Calculated properties

| compound | symmetry | system | theory | remark | result |
|---|---|---|---|---|---|
| hexagonal zirconium monoxide | - | at 20 GPa | TPSS | - | DOS within ~0.2 eV of E$_{F}$ 0.030 states/eV per atom |
| Ti$_{3}$NbC$_{2}$N$_{2}$ | R3m, #160 | uniaxially strained by -1.5% along [11$\bar{2}$0] | vdW-DF-cx | - | DOS within ~0.2 eV of E$_{F}$ 0.367 states/eV per atom |
| Ag2Au3In | C2 | - | optPBE-vdW | - | DOS within ~0.2 eV of E$_{F}$ 0.332 states/eV per atom |
| VCo3Pd2 | C2/m | - | DFT (PBEsol) | doubtful | DOS within ~0.2 eV of E$_{F}$ 1.129 states/eV per atom; spin polarization ratio near the Fermi energy -53.92 %; largest atomic spin magnetic moment 1.296 μB |
| SrAg$_{2}$Si$_{2}$ | I4/mmm, #139 | under biaxial strain of -1% in the (001) plane | r²SCAN+D3(BJ) | - | DOS within ~0.2 eV of E$_{F}$ 0.276 states/eV per atom |
| VPt$_{3}$ | Pmmn, #59 | - | SCAN | - | DOS within ~0.2 eV of E$_{F}$ 0.823 states/eV per atom |
| Bi-IV | Cmce | -3% uniaxial strain along [010] | PBEsol+D3(BJ) | - | DOS within ~0.2 eV of E$_{F}$ 0.547 states/eV per atom |
| Mg$_{3}$Lu$_{4}$Al | P4/mmm, #123 | - | DFT-LDA | - | DOS within ~0.2 eV of E$_{F}$ 0.865 states/eV per atom |
| Ni2CuSn | Amm2 | - | DFT (PBEsol) | - | DOS within ~0.2 eV of E$_{F}$ 0.615 states/eV per atom |
| Ag | Fm-3m | - | PBEsol+D3(BJ) | - | DOS within ~0.2 eV of E$_{F}$ 0.254 states/eV per atom; Fermi velocity averaged over the Fermi surface 14.40 10⁵ m/s |
| Hf$_{2}$VMoN$_{2}$ | Amm2, #38 | - | AM05 | - | DOS within ~0.2 eV of E$_{F}$ 0.691 states/eV per atom |
| FeCo$_{7}$ | Fmmm, #69 | - | DFT (PBEsol) | - | DOS within ~0.2 eV of E$_{F}$ 1.053 states/eV per atom; spin polarization ratio near the Fermi energy -67.12 %; largest atomic spin magnetic moment 2.480 μB; energy difference ΔE with respect to the Fm$\bar{3}$m phase 2.96 meV per atom |
| ordered Nb$_{3}$In$_{0.5}$Ga$_{0.5}$ | Pm$\bar{3}$, #200 | under uniaxial strain of +2.4% in the [111] direction, other dimensions fixed | DFT (PBEsol) | doubtful: the cells may differ in a second way, such as a distortion that only some of them made, so their differences needn't come from the stated change | DOS within ~0.2 eV of E$_{F}$ 1.375 states/eV per atom; strain energy E$_{s}$ 4.080 meV per atom |
| NiPtMn2N | P4/mmm | at p = 10 GPa | r2SCAN meta-GGA | - | DOS within ~0.2 eV of E$_{F}$ 0.376 states/eV per atom; spin polarization ratio near the Fermi energy -36.93 %; arithmetic mean of the Voigt and Reuss shear moduli 111.5 GPa; Hill-averaged Young's modulus 288.3 GPa; elastic tensor component C$_{11}$ 381.9 GPa; elastic tensor component C$_{12}$ 121.6 GPa |
| RhPt$_{5}$Ag$_{4}$ | P4/mmm, #123 | - | DFT (PBEsol) | - | DOS within ~0.2 eV of E$_{F}$ 0.959 states/eV per atom; arithmetic mean of the Voigt and Reuss shear moduli 58.81 GPa; Hill-averaged Young's modulus 161.0 GPa; elastic tensor component C$_{11}$ 335.7 GPa; elastic tensor component C$_{12}$ 129.9 GPa; elastic tensor component C$_{13}$ 167.9 GPa |
| Y$_{3}$Rh$_{2}$Pt | P4/mmm, #123 | keeping the Sc$_{3}$Rh$_{2}$Pt lattice | DFT (PBEsol) | doubtful | DOS within ~0.2 eV of E$_{F}$ 0.418 states/eV per atom |